## orthorhombic ThRuSi2 [Cmcm, #63]
r²SCAN results
volumetric mass density: 8.75 g cm⁻³
formation energy with respect to competing phases: -22 meV per atom
atomisation energy per atom: 6.29 eV atom⁻¹
density of states at the Fermi level: 0.34 per eV per atom

## monoclinic Zn2P2O7 [P2_1/c, #14]
r²SCAN results
volumetric mass density: 4.21 g cm⁻³
formation energy with respect to competing phases: 6 meV per atom
atomisation energy per atom: 4.87 eV atom⁻¹
lab value: Zn2P2O7 (α, C2/c): density = 4.1 g/cm³ (directly measured density)

## tetragonal LiRe2Al2 [I4/mmm, #139]
r2SCAN+rVV10 results
volumetric mass density: 10.16 g cm⁻³
formation energy with respect to competing phases: 27 meV per atom
atomisation energy per atom: 5.27 eV atom⁻¹
density of states at the Fermi level: 0.33 per eV per atom

## orthorhombic OsGa2 [Fddd, #70]
r2SCAN+rVV10 results
volumetric mass density: 13.04 g cm⁻³
formation energy with respect to competing phases: 29 meV per atom
atomisation energy per atom: 5.10 eV atom⁻¹

## NbRuSb half-Heusler
r²SCAN results
volumetric mass density: 8.96 g cm⁻³
formation energy with respect to competing phases: -218 meV per atom
atomisation energy per atom: 5.62 eV atom⁻¹

## monoclinic PdP2Br2 [P2_1/c, #14]
r²SCAN results
volumetric mass density: 4.13 g cm⁻³
formation energy with respect to competing phases: 4 meV per atom
atomisation energy per atom: 3.17 eV atom⁻¹

## tetragonal PaPt3Ge [P4/nmm, #129]
r²SCAN results
volumetric mass density: 15.93 g cm⁻³
formation energy with respect to competing phases: 83 meV per atom
atomisation energy per atom: 6.28 eV atom⁻¹
density of states at the Fermi level: 0.73 per eV per atom

## rhombohedral La3Ru7B2 [R-3m, #166]
r²SCAN results
volumetric mass density: 9.71 g cm⁻³
formation energy with respect to competing phases: 89 meV per atom
atomisation energy per atom: 5.93 eV atom⁻¹
density of states at the Fermi level: 0.86 per eV per atom